DFT results

[r2SCAN meta-GGA] TiNbPd14 (P4/mmm): mean Bader charge on titanium atoms = 1.61 e, mean Bader charge on niobium atoms = 1.57 e, mean Bader charge on palladium atoms = -0.23 e
[r2SCAN meta-GGA] HfAuZn (P6₃/mmc, No. 194): mean Bader charge on hafnium atoms = 1.76 e, mean Bader charge on gold atoms = -1.70 e, mean Bader charge on zinc atoms = -0.07 e
[r²SCAN+rVV10] C₁₂H₁₀CoN₂O₆ (C2/c, No. 15): mean Bader charge on nitrogen atoms = -1.32 e, mean Bader charge on hydrogen atoms = 0.32 e, mean Bader charge on cobalt atoms = 1.43 e, mean Bader charge on carbon atoms = 0.47 e, mean Bader charge on oxygen atoms = -1.26 e
[r²SCAN+rVV10] Rb₂PdSb₂ (Cmcm, No. 63): mean Bader charge on rubidium atoms = 0.75 e, mean Bader charge on palladium atoms = -0.52 e, mean Bader charge on antimony atoms = -0.49 e
[r2SCAN meta-GGA] CrIrPt₂ (P4mm, No. 99): mean Bader charge on chromium atoms = 1.04 e, mean Bader charge on iridium atoms = -0.43 e, mean Bader charge on platinum atoms = -0.31 e
[r²SCAN+rVV10] LiBeGaCl4 (P21/m): mean Bader charge on lithium atoms = 0.92 e, mean Bader charge on beryllium atoms = 1.72 e, mean Bader charge on gallium atoms = 0.79 e, mean Bader charge on chlorine atoms = -0.86 e
[r2SCAN meta-GGA] Y₂Cu₄P₅ (I4/mmm, No. 139): mean Bader charge on yttrium atoms = 1.79 e, mean Bader charge on copper atoms = 0.26 e, mean Bader charge on phosphorus atoms = -0.93 e
[r2SCAN meta-GGA] SrHo2S4 (Pnma): mean Bader charge on strontium atoms = 1.56 e, mean Bader charge on holmium atoms = 1.98 e, mean Bader charge on sulfur atoms = -1.38 e
[r²SCAN+rVV10] LaMg3Sb3 (R-3): mean Bader charge on lanthanum atoms = 1.63 e, mean Bader charge on magnesium atoms = 1.55 e, mean Bader charge on antimony atoms = -2.09 e
[r2SCAN meta-GGA] MoMn₂B₄ (Immm, No. 71): mean Bader charge on molybdenum atoms = 1.06 e, mean Bader charge on manganese atoms = 0.72 e, mean Bader charge on boron atoms = -0.63 e
[r²SCAN+rVV10] FrTl5I6 (C2/m): mean Bader charge on francium atoms = 0.81 e, mean Bader charge on thallium atoms = 0.59 e, mean Bader charge on iodine atoms = -0.63 e
[r2SCAN meta-GGA] La₂AgBiS₅ (Pnma, No. 62): mean Bader charge on silver atoms = 0.37 e, mean Bader charge on lanthanum atoms = 1.94 e, mean Bader charge on bismuth atoms = 1.37 e, mean Bader charge on sulfur atoms = -1.12 e
[r²SCAN+U+rVV10] Cs₃RbV₂Br₉ (C2/m, No. 12): mean Bader charge on cesium atoms = 0.86 e, mean Bader charge on rubidium atoms = 0.83 e, mean Bader charge on vanadium atoms = 1.53 e, mean Bader charge on bromine atoms = -0.72 e
[r²SCAN+rVV10] Ca₃Ag₂Zn₂Sb₄ (P-3m1, No. 164): mean Bader charge on calcium atoms = 1.43 e, mean Bader charge on silver atoms = -0.45 e, mean Bader charge on zinc atoms = 0.36 e, mean Bader charge on antimony atoms = -1.03 e
[r²SCAN+rVV10] TlCa₃I₈ (R-3m, No. 166): mean Bader charge on thallium atoms = 0.67 e, mean Bader charge on calcium atoms = 1.52 e, mean Bader charge on iodine atoms = -0.65 e
[r²SCAN+U+rVV10] ordered Rb₀.₅Na₀.₅CoCl₃ (C2/c, No. 15): mean Bader charge on rubidium atoms = 0.87 e, mean Bader charge on sodium atoms = 0.90 e, mean Bader charge on cobalt atoms = 1.22 e, mean Bader charge on chlorine atoms = -0.70 e